When NbCoP (niobium cobalt phosphide) (Pnma, no. 62) is calculated with r2SCAN, the density of states N(E) averaged over approximately EF ± 0.4 eV is 0.683 states/eV per atom.
We ran r2SCAN on the neutral Hf vacancy in Mg₃Hf₂TaN₆ (magnesium hafnium tantalum nitride) (C2/m, no. 12) (36-atom supercell) and found that its density of states N(E) averaged over approximately EF ± 0.4 eV is 0.270 states/eV per atom.